Computed values

## clean, dimerized Si0.5Ge0.5(100) with p(2x2) dimer buckling, surface Si atom (bonded to Si and 2 Ge, and to Cl of the adsorbate; 0.7 Å below the adsorbate-free surface's top heavy atom) beside intact adsorbed SiMe3Cl, coverage = 0.82/nm2
r²SCAN on r²SCAN+rVV10 geometries results
remark: one random arrangement of the alloy; at best metastable, as a reacted form is lower
atoms-in-molecules (AIM) charge on Si in the ground state: 0.20 e
net Bader charge of the core-ionized silicon atom, core-hole charge included: -0.47 e

## TaB2 in P6/mmm, Si migration by the vacancy mechanism, on Ta's site, paired with a vacancy of Ta
r2SCAN results
Q_Bader(Si), lowest-energy state: 1.61 e
magnetic moment of the silicon atom in the minimum-energy configuration: 0 μ_B
relaxation volume Ω_rel of the lowest-energy state: -2.9 Å^3
d_min(Si-B) in the lowest-energy configuration: 1.93 angstrom

## clean (001)-oriented C54 TiSi2 surface, surface Si atom (bonded to Si and 2 Ti, and to O and C of the adsorbate; 0.2 Å below the adsorbate-free surface's top heavy atom) beside reacted Mo(CO)6 (split into C6MoO5 (on Si and Ti) and O (on Si and Ti)), coverage = 0.64/nm2
r²SCAN on r²SCAN+rVV10 geometries results
remark: the thin slab distorts; the surface is metastable, as it has a lower form; other products may be lower
atoms-in-molecules (AIM) charge on Si in the ground state: 1.06 e
net Bader charge of the core-ionized silicon atom, core-hole charge included: 0.40 e

## clean Cu(111), Si atom (bonded to 2 H and 2 N, and to 2 Cu of the surface) of intact adsorbed SiH2(NMe2)2, coverage = 1.14/nm2
r²SCAN on r²SCAN+rVV10 geometries results
atoms-in-molecules (AIM) charge on Si in the ground state: 2.50 e
net Bader charge of the core-ionized silicon atom, core-hole charge included: 1.64 e
Bader electrons gained by the adsorbate upon core-hole creation (overestimates the charge transfer): 0.96

## 4H-SiC in #186, defect pair of Be replacing Si and O replacing C, 4H polytype, charge 0, on the C site with 4 Si at 1.88 to 1.90 Å and the Si site with 4 C at 1.88 to 1.89 Å, atom: Si with 3 C at 1.85 to 1.86 Å and 1 O at 1.86 Å, 1.9 Å from the defect
r2SCAN results
QTAIM atomic charge of Si in the ground state: 2.80 e
Bader charge difference Δq of Si (defective minus pristine crystal): 0.06 e

## alpha-quartz SiO2 in #154, defect pair of B replacing Si and a Cu interstitial, in the q = 0 charge state
r2SCAN results
Bader charge of one Si atom 4.1 Å from the defect center: 3.25 e
Bader charge of one O atom 5.1 Å from the defect center: -1.63 e

## amorphous HfO2 with 6.7 F per nm², Si atom (in Cl3Si; bonded to 3 Cl, and to O of the surface) of reacted SiCl4 (split into Cl3Si (on O) and Cl (on Hf)), coverage 0.84 per nm²
r²SCAN on r²SCAN+rVV10 geometries results
remark: one small patch, and a learned potential made the glass; the surface is metastable, as it has a lower form; other products may be lower
atoms-in-molecules (AIM) charge on Si in the ground state: 2.99 e
net Bader charge of the core-ionized silicon atom, core-hole charge included: 2.64 e
Bader electrons gained by the adsorbate upon core-hole creation (overestimates the charge transfer): 0.28

## hydroxylated wurtzite ZnO(10-10) slab with surface densities of 3.0 terminal OH, 3.0 bridging OH and 3.0 H2O per nm², Si atom (in Cl5Si2; bonded to 2 Cl and Si, and to O of the surface) of the adsorbed product of the step O-H* + Si2Cl6 → O-Si(SiCl3)Cl2* + HCl (SiCl3 = trichlorosilyl), coverage = 0.75/nm2
r²SCAN on r²SCAN+rVV10 geometries results
remark: the product may have lower forms
atoms-in-molecules (AIM) charge on Si in the ground state: 2.46 e
net Bader charge of the core-ionized silicon atom, core-hole charge included: 1.69 e
Bader electrons gained by the adsorbate upon core-hole creation (overestimates the charge transfer): 0.27

## clean amorphous Al2O3, Si atom (bonded to N and 3 C) of intact adsorbed SiMe3(NMe2), coverage = 0.90/nm2
r²SCAN on r²SCAN+rVV10 geometries results
remark: one small patch, and a learned potential made the glass; at best metastable, as a reacted form is lower
atoms-in-molecules (AIM) charge on Si in the ground state: 2.83 e
net Bader charge of the core-ionized silicon atom, core-hole charge included: 2.01 e
Bader electrons gained by the adsorbate upon core-hole creation (overestimates the charge transfer): 0.07

## silicon in place of an palladium atom in amorphous Pd80Si20, mean of the per-site values
r2SCAN results
remark: a learned potential made the glass
net atomic charge of Si from Bader analysis: 0.94 e
Bader atomic volume of Si: 10.6 Å^3
magnetic moment of the silicon atom, m(Si): 0 μ_B
d_min(Si–X), X = any neighbouring atom: 2.35 angstrom

## hydroxylated hexagonal La2O3(0001) (10.0 OH/nm²), Si atom (in C3H9Si; bonded to 3 C, and to O of the surface) of reacted SiMe3Cl (split into C3H9Si (on O) and Cl (on La)), coverage = 0.83/nm2
r²SCAN on r²SCAN+rVV10 geometries results
remark: one of several forms of this termination; the surface is metastable, as it has a lower form; other products may be lower
atoms-in-molecules (AIM) charge on Si in the ground state: 2.91 e

## cubic Ag in #225, Si on Ag's site at the coherent twin boundary on (111)
r²SCAN (VASP) results
Q_Bader(Si), site nearest the fault plane: 0.0 e
distance from Si on the site closest to the fault plane to its nearest Ag neighbor: 2.872 angstrom
Si off-site displacement (site nearest the fault plane): 0.00 angstrom
Bader charge of Si far from the fault: 0.0 e
minimum Si–Ag distance far from the fault plane: 2.873 angstrom
Si off-site displacement (far from the fault plane): 0.00 angstrom

## pristine (010) facet of Pnma NiSi (smallest lattice constant b), surface Si atom (bonded to 4 Ni and Si, and to Hf and I of the adsorbate; 0.1 Å below the adsorbate-free surface's top heavy atom) beside intact adsorbed HfI4, coverage = 0.89/nm2
r²SCAN on r²SCAN+rVV10 geometries results
remark: the thin slab distorts; the surface is metastable, as it has a lower form; partly dissociated, with a bond stretched by over 18%; at best metastable, as a reacted form is lower
atoms-in-molecules (AIM) charge on Si in the ground state: 0.23 e
net Bader charge of the core-ionized silicon atom, core-hole charge included: -0.50 e

## cubic ScAl in #221, Si diffusion by exchange with a vacancy, substitutional on the Al site, paired with V_Al
r2SCAN results
Q_Bader(Si), lowest-energy state: -2.08 e
magnetic moment of the silicon atom in the minimum-energy configuration: 0 μ_B
relaxation volume Ω_rel of the lowest-energy state: -7.5 Å^3
d_min(Si-Sc) in the lowest-energy configuration: 2.81 angstrom
d_min(Si-Al) in the lowest-energy configuration: 3.43 angstrom

## MoC in P-6m2, Si migration by the interstitial mechanism
r2SCAN results
Bader charge on Si at the saddle point: 0.98 e
magnetic moment of Si at the transition state: 0 μ_B
relaxation volume ΔV_rel at the transition state: 13.7 Å^3
shortest Si–C separation in the transition-state geometry: 2.03 angstrom
shortest Si–Mo separation in the transition-state geometry: 2.23 angstrom

## Ge(100)-(2×1) slab with one OH at the same end of every dimer in a row and one H at the opposite end, Si atom (in ClH2Si; bonded to 2 H and Cl, and to O of the surface) of the adsorbed product of the step O-H* + SiH2Cl2 → O-SiH2Cl* + HCl, coverage = 0.78/nm2
r²SCAN on r²SCAN+rVV10 geometries results
remark: the product may have lower forms
atoms-in-molecules (AIM) charge on Si in the ground state: 2.85 e
net Bader charge of the core-ionized silicon atom, core-hole charge included: 2.31 e
Bader electrons gained by the adsorbate upon core-hole creation (overestimates the charge transfer): 0.32

## clean Ru(0001), Si atom (bonded to 2 H and 2 N) of intact adsorbed SiH2(NEt2)2, coverage = 0.63/nm2
r²SCAN on r²SCAN+rVV10 geometries results
remark: at best metastable, as a reacted form is lower; a charge-transfer final state, so the main line may lie higher
net Bader charge of the core-ionized silicon atom, core-hole charge included: 2.42 e
Bader electrons gained by the adsorbate upon core-hole creation (overestimates the charge transfer): 0.44

## fully Cl-covered Si(111) (one terminal Cl per top Si), Si atom (in SiH3; bonded to 3 H, and to Si of the surface) of reacted Si2H6 (split into SiH3 (on Si) and ClH3Si (with Cl from the slab, with no bond to the surface)), coverage = 0.87/nm2
r²SCAN on r²SCAN+rVV10 geometries results
remark: other products may be lower
atoms-in-molecules (AIM) charge on Si in the ground state: 2.15 e
net Bader charge of the core-ionized silicon atom, core-hole charge included: 0.88 e
Bader electrons gained by the adsorbate upon core-hole creation (overestimates the charge transfer): 1.02

## interstitial Si in amorphous Ru72B28, initially placed in the largest voids and relaxed, averaged over sites
r2SCAN results
remark: a learned potential made the glass
Bader partial charge of silicon at the transition state of the lowest-activation-energy hop: 1.29 e
VB(Si) at the TS of the lowest-Ea hop: 8.3 Å^3
local moment on the Si atom at the top of the lowest migration barrier: 0 μ_B
first-neighbor distance of Si at the saddle of the hop with the lowest activation energy: 2.18 angstrom

## silicon in place of an zirconium atom in amorphous ZrB2, mean of the per-site values
r2SCAN results
remark: a learned potential made the glass
net atomic charge of Si from Bader analysis: 0.54 e
Bader atomic volume of Si: 14.1 Å^3
magnetic moment of the silicon atom, m(Si): 0 μ_B
d_min(Si–X), X = any neighbouring atom: 2.09 angstrom

## hexagonal MoP in #187, Si diffusion by exchange with a vacancy, substitutional on the Mo site, paired with V_Mo
r2SCAN results
remark: a structure wasn't relaxed in its final electronic state
Bader charge on Si at the saddle point: 1.17 e
magnetic moment of Si at the transition state: 0.03 μ_B
relaxation volume ΔV_rel at the transition state: 9.1 Å^3
shortest Si–P separation in the transition-state geometry: 2.20 angstrom
shortest Si–Mo separation in the transition-state geometry: 2.39 angstrom

## Ti3AlC(001)/m-HfO2(001)/Ti3AlC(001) stack, added Si atom (bonded to 1 C at 1.99 Å, 2 Al at 2.72 to 2.73 Å and 1 Hf at 3.22 Å; in the electrode's outer plane) at Si on Ti's site (in the electrode's outer plane) in a stack
r2SCAN results
remark: one small model of the interface; atoms move off their sites; the stack's own moments are left out
silicon net charge from Bader partitioning of the ground-state density: -0.55 e

## a-Si3N4 terminated by F (4.3 nm⁻²) and NH (4.3 nm⁻²), surface Si atom (bonded to 3 N, and to O of the adsorbate; 3.8 Å below the adsorbate-free surface's top heavy atom; one of 2 alike) beside adsorbed atomic O, coverage = 0.86/nm2
r²SCAN on r²SCAN+rVV10 geometries results
remark: one small patch, and a learned potential made the glass; the surface is metastable, as it has a lower form; a bond of the surface opens
atoms-in-molecules (AIM) charge on Si in the ground state: 3.12 e
net Bader charge of the core-ionized silicon atom, core-hole charge included: 3.21 e
range (max − min) of Si 2p3/2 shifts over like atoms in the initial-state approximation: 0.34 eV